| formula | space group | case | theory | remark | result |
|---|---|---|---|---|---|
| monoclinic HfO2 | P21/c | N on O's site, threefold O site, charge +4, 1 unpaired electron, N relaxed off the site, like an interstitial beside a vacancy, no free-carrier scattering, 1e20 defects/cm³, averaged over directions | PBEsol (partly with r2SCAN force constants) + T-matrix and Boltzmann transport | the same calculation in r2SCAN missed its lab check on dopants that give free carriers; the defect's scattering is probably a little low; leaves out scattering by the defect's spin or reorientation; the host's anharmonic force constants fit less well than usual | phonon thermal conductivity at room temperature with defect-induced force-constant changes but no mass difference 9.52 W/m·K |
| rhombohedral lanthanum aluminum oxide | R-3c | Zn_Al, lowest formation energy configuration for each q | r²SCAN | rough, as the host's stress is far from linear; the supercell may bias an open shell's anisotropy; not checked against measurements | lowest principal value of the force dipole tensor at defect charge q = +1, Fermi level at the top of the valence band (positive when it dilates the crystal) 4.7 eV; median eigenvalue of P_ij for q = +1 and E_F = E_v (positive = lattice expansion) 7.9 eV; largest principal value of the elastic dipole tensor in charge state +1 with the Fermi level at the VBM (positive for lattice expansion) 9.9 eV |